compound  symmetry  method  linear dichroism of the Li K edge [Mb]  depth of the Li K edge's first peak under the conduction band by the Bethe-Salpeter equation [eV]
LiH3S2  C2/m, #12  BSE on r2SCAN  7  1.2